Simulation summary

compound  space group  case  theory  remark  result
ordered Ta₀.₂₅Nb₀.₇₅Co₂Al  Pm-3m  -  r²SCAN  -  electronic density of states near the Fermi level (within about 0.4 eV) 0.236 states/eV per atom; degree of spin polarisation around E_F 95.11 %; maximum atom-resolved spin moment 1.159 μB
SbSe₂  C2/m  on the lattice of AsSe2  rMS-RPBEl  doubtful: the cell's symmetry or starting geometry may have kept it from a lower structure  m_h* (harmonic average over directions) 0.342 mₑ
C₂H₇N₃S₂  P-1  at 1 GPa  r2SCAN+rVV10  -  average electron effective mass 1.47 mₑ
ordered Sn₀.₂₅Ge₀.₅Si₀.₂₅Se₂  P-4  -  r²SCAN  -  median photon energy hν for optical transitions 5.112 eV
ordered MnSn₀.₅Ge₀.₅  I4mm  +2% biaxial strain in the (001) plane  MACE-MPA-0 (machine-learned potential)  -  energy relative to the unstrained structure 1.991 meV per atom; avg. in-plane stress (+ = tension) 0.948 GPa
C₂SbSnZr₄  P-6m2  at 6 GPa  r²SCAN  -  volume change -3.929 %
BiCuSSi  R3m  -  LAK  -  m_h* (harmonic average over directions) 0.192 mₑ; median photon energy hν for optical transitions 3.342 eV
Ba-Mg-Ag-Ga compound BaMgAgGa  R3m  +1.2% uniaxial strain along [0001]  r²SCAN  -  average lateral strain -0.168 %
Br₂CuFeI₂  P1  +2% biaxial strain in the (001) plane, other dimensions held  HSE06  doubtful: two programs disagree under PBEsol  average electron effective mass 8.22 mₑ
TiN  F-43m  -  LDA  doubtful: it includes the strain energy of another functional's geometry  energy relative to the WC-type phase 46.23 meV per atom
F₆S₂SiZn₃  P-3m1  -  HSE06+D3  -  calculated VBM–CBM gap 4.75 eV
GaIn3P2Sb2  Amm2  -  HSE06  -  calculated min. direct gap 0.311 eV
Nb₂HfO₆ (niobium hafnium oxide)  C2/c  -  PBEsol+DMFT  -  calculated VBM–CBM gap 0.00 eV
ordered Rb₀.₅NaLi₁.₅P  R-3m  -  PBEsol+D3(BJ)  -  m_h* (harmonic average over directions) 0.683 mₑ
InSnBi  P-43m  -  PBEsol  doubtful  electronic density of states near the Fermi level (within about 0.4 eV) 0.557 states/eV per atom
Sc-Hf-Au compound ScHfAu₄  C2/m  +1.5% shear strain between [001] and [010]  r²SCAN  -  mean nearest-neighbour (NN) spacing 2.867 angstrom; shortest Hf–X distance (X in the first shell) 2.860 angstrom; longest Hf bond length in the first coordination shell 2.923 angstrom
NaCuNiSe₂ (sodium copper nickel selenide)  Cm  -  r²SCAN  -  volume per atom 18.6 A^3/atom
V-Co compound VCo  Pm-3m  +1.5% uniaxial strain along [111]  r²SCAN  -  calculated VBM–CBM gap 0.00 eV
ordered InAs₀.₈₇₅Sb₀.₁₂₅  R3  +3% uniaxial strain along [11-20]  PBE0  -  calculated VBM–CBM gap 0.81 eV
V-Ru-Fe-In compound VRuFeIn  F-43m  -  LAK  doubtful: a missing or small moment may come from starting with too little spin, or none  enthalpy of formation 0.14 eV atom⁻¹
Co-Cu-Ni compound Co₃CuNi₂  P3m1  -  r²SCAN  doubtful: it includes the strain energy of another functional's geometry  enthalpy of formation 0.04 eV atom⁻¹
BaCu2O2  I41/amd  +3% biaxial strain in the (110) plane  HSEsol  -  calculated VBM–CBM gap 2.82 eV
Mg-La-Co compound MgLa₂Co₂  Cmmm  +2.4% uniaxial strain along [001], other dimensions held  PBEsol  -  mean nearest-neighbour (NN) spacing 2.685 angstrom; shortest Mg–X distance (X in the first shell) 3.073 angstrom; longest Mg bond length in the first coordination shell 3.073 angstrom
V₆NiP (vanadium nickel phosphide)  P-3  -  r²SCAN  -  density ρ 6.647 g/cc; mean nearest-neighbour (NN) spacing 2.368 angstrom; unit-cell parameter a 6.536 angstrom; c lattice constant 8.009 angstrom